r2SCAN+U+rVV10 gives a (11-20) slab of CuZnVO4 (R3) a surface energy of 0.82 J/m2.
r²SCAN predicts that a (11-1) slab of SrCaFeNbO6 (Cc) has a surface energy of 1.20 J/m2.
r2SCAN+U+rVV10 gives a (201) slab of CdMnGeO4 (Pnma) a surface energy of 1.14 J/m2.
r²SCAN gives a (211) slab of Mn2CoGa (P4_2/mnm) a surface energy of 1.79 J/m2.
r2SCAN+rVV10 predicts that a (20-1) slab of Ru2OBr2Cl4 (Cm) (remark: may be polar) has a surface energy of 0.16 J/m2.
r2SCAN+rVV10 predicts that the (10-11) surface of Fr2SrCdAt6 (P-3m1) has a surface energy of 0.19 J/m2.
r²SCAN gives the (10-11) surface of ScTaN2 (P63/mmc) a surface energy of 2.72 J/m2.
r²SCAN predicts that a (010) slab of Mo4NH2 (Pbam) has a surface energy of 2.50 J/m2.
r²SCAN gives the (101) surface of Mg2SiO4 (Pnma) a surface energy of 0.91 J/m2.
r²SCAN predicts that a (0001) slab of MnCo3 (P6_3/mmc) has a surface energy of 1.97 J/m2.
r²SCAN gives a (201) slab of MnRhB (Pnma) a surface energy of 2.02 J/m2.
r²SCAN predicts that a (110) slab of Ti2W3Pt (P4/mmm) has a surface energy of 2.74 J/m2.
r²SCAN gives a (14-50) slab of Fe3Co4 (R-3) a surface energy of 2.59 J/m2.
r²SCAN gives the (221) surface of Mo2TcB2 (P4/mbm) a surface energy of 3.04 J/m2.
r²SCAN gives a (120) slab of Ni3Ga2As (Pnma) (spin-restricted) a surface energy of 1.38 J/m2.
Measurements on GaAs (zinc-blende, F-43m) find a surface energy of 0.86 J/m² ((110) face). r²SCAN gives a (111) slab of SC16 GaAs a surface energy of 0.65 J/m2.
PBEsol predicts that a (10-10) slab of Ti2Fe2GaC3 (P6_3/mmc) (spin-restricted) has a surface energy of 2.15 J/m2.
r2SCAN+rVV10 gives a (11-21) slab of Mg3Sb2S (P-6m2) a surface energy of 0.47 J/m2.
r²SCAN predicts that a (10-14) slab of Mn3Ni24Ge5 (R-3m) has a surface energy of 1.90 J/m2.
PBEsol predicts that a (20-23) slab of Mn2GeC (P6_3/mmc) has a surface energy of 1.88 J/m2.
r²SCAN gives the (101) surface of YPtSn (Pnma) a surface energy of 1.17 J/m2.
r²SCAN gives a (010) slab of Zr3O3N2 (Cmcm) a surface energy of 1.19 J/m2.
r²SCAN gives the (311) surface of Li6BeI8 (Fm-3m) (remark: perhaps lowered by a distortion) a surface energy of 0.06 J/m2.
r2SCAN+rVV10 gives a (0001) slab of ZrF2 (P6_3/mmc) a surface energy of 0.17 J/m2.
r²SCAN gives a (310) slab of orthorhombic SiS2 a surface energy of 0.03 J/m2.
r²SCAN gives a (110) slab of RaBaCaIrO6 (F-43m) a surface energy of 1.13 J/m2.
r²SCAN gives a (11-20) slab of hexagonal Laves phase HfFe2 a surface energy of 2.68 J/m2.
r²SCAN predicts that a (011) slab of MgTi5Cr6Ge6 (Amm2) has a surface energy of 1.97 J/m2.
r²SCAN predicts that a (010) slab of Ta2BC (Cmcm) has a surface energy of 2.01 J/m2.
r²SCAN predicts that a (102) slab of Rh2BeAl (P4/mmm) has a surface energy of 2.43 J/m2.
r²SCAN gives a (130) slab of InVMoF6 (Ima2) a surface energy of 0.49 J/m2.
r²SCAN predicts that a (332) slab of Co2B (I4/mcm) has a surface energy of 2.77 J/m2.